DFT results

When LuMn₂Ge₂ (space group I4/mmm) is calculated with DFT-r2SCAN, the shear modulus is 53 GPa and the Young's modulus is 130 GPa.
When CaPb₁₅Tm₈Sb₈O₄₈ (space group P1) is calculated with r2SCANh (remark: 4f levels left out), the computed band gap with spin-orbit coupling is 3.78 eV.
We ran DFT-r2SCAN on MgCd₂ZnSe₄ (space group I4̄) and found that its volume is 26.5 Å³/atom.
We ran DFT-r2SCAN on CaLa₈Ir₄ (space group C2/m) and found that its bulk modulus is 35 GPa.
We ran r2SCAN+D4 on AgTe5 (space group Cmcm) and found that its shear modulus is 12 GPa and its Young's modulus is 34 GPa.
When the (111) ThIr₂Si₂ surface (space group P4/nmm) is calculated with DFT-r2SCAN, the work function is 4.25 eV.
When Ba8Nb7ReO28 (space group Cm) is calculated with DFT-r2SCAN, the energy of formation is -2.97 eV/atom.
When Mo2Ga (space group P-3m1) is calculated with DFT-r2SCAN, the volume is 15.3 Å³/atom.